Simulation summary

Within rMS-RPBEl, Ti2Ni3Rh3 in R-3m, rhombohedral (remark: doubtful: it includes the strain energy of another functional's geometry) is found to have a formation enthalpy of -0.6 eV per atom.

Within PBEsol, TaCu8 in I4/mmm, tetragonal is found to have a density of 10.44 g/cm^3, an avg. NN distance rNN of 2.531 Å, a lattice parameter along the a axis of 7.853 Å, a c-axis lattice parameter of 3.557 Å and a mean Cu-site bond distance (CN = 12) of 2.581 Å.

UNi4Zn in F-43m, cubic was studied in HSE06, where its computed energy gap equals 0.0 eV.

Bi6O8Se in R-3, rhombohedral was studied in MACE-MPA-0 (machine-learned potential) (remark: without LO-TO splitting), where its ω_max(Γ) equals 503 cm-1.